According to HSE12, LaFeAl4Ge2 [No. 166] has a calculated band gap of 0.0 eV.